Computed values

Compound  Symmetry  Case  Theory  Remark  Change in the work function from the clean surface's [eV]
tungsten  Im3̄m, #229  foreign Mn atom on the (110) crystal face, substitutional Mn on a mid-terrace top-layer W site of unreconstructed vicinal (5 4 1̄), 11.6 Å wide terraces, one Mn every 8.2 Å along the [11̄1] step direction  PBEsol  converged only to about 0.04 eV  -0.01
Co  Fm-3m  adsorbed atomic H on the (111) surface, unreconstructed, with the B step (close-packed, with a triangular microfacet), on the vicinal (332) surface with terraces 11.3 Å wide, one H per 7.3 Å of step, with H at the step, in an hcp hollow, bonded to 2 Co of the terrace and 1 Co of the step's edge  PBEsol  converged only to about 0.04 eV  0.01